Formula & Symmetry & System & Method & Work function [eV] \\
\hline
LaGe5 & Immm & (001) surface, ending in half a plane of LaGe over 2 Ge & r2SCAN & 3.08 \\
Sr$_{3}$InO(100) surface & Pm-3m, cubic & top layer Sr$_{2}$O, then SrIn & r²SCAN+rVV10 & 2.61 \\
Ti$_{8}$CN$_{4}$(10-11) surface & R-3m, rhombohedral & top layer 2 N, then 4 Ti & r2SCAN & 5.18 \\
TbNi4Au & F-43m & (110) surface, ending in 2 Ni over TbNi2Au & r2SCAN & 4.14 \\
ZrMn$_{4}$Al(100) surface & F-43m, cubic & top layer a half-occupied layer of Al, then 2 Mn & r2SCAN & 4.21 \\
Mg$_{4}$Ni(100) surface & I4/m, tetragonal & top layer Mg, then Mg & r2SCAN & 3.28 \\
Ca$_{2}$ZnSi$_{3}$(111) surface & Fmmm, orthorhombic & top layer 2 Si, then 2 Ca & r2SCAN & 4.00 \\
Y$_{2}$Pd$_{2}$In(100) surface & P4/mbm, tetragonal & top layer In, then Pd & r2SCAN & 4.12 \\
VWO$_{4}$(010) surface & Cmmm, orthorhombic & top layer O, then VWO$_{2}$ & r2SCAN & 4.90 \\
Nb$_{2}$Mn$_{3}$Ni(10-11) surface & P6$_{3}$/mmc, hexagonal & top layer a half-occupied layer of Nb, then NbMn & r2SCAN & 4.16 \\
C15 YIr2 & Fd-3m & (100) surface, ending in half a plane of Y over 2 Ir & r2SCAN & 3.80 \\
CaPdPb & P-62m & (11-20) surface, ending in 2 Pd (out of 3 Pd) over Ca & r2SCAN & 3.60 \\
Nb$_{6}$SbTe(111) surface & Pm-3, cubic & top layer 3 Nb, then Te & r2SCAN & 3.54 \\
SnV$_{2}$O$_{6}$(10-11) surface & P-31m, trigonal & top layer O, then O and V & r2SCAN & 5.26 \\
Ba4Al5 & P63/mmc & (10-11) surface, ending in Ba over Ba & r2SCAN & 2.19 \\
Ti$_{8}$N$_{5}$(100) surface & P-4m2, tetragonal & top layer Ti$_{4}$N$_{2}$, then Ti$_{4}$N$_{3}$ & r2SCAN & 3.39 \\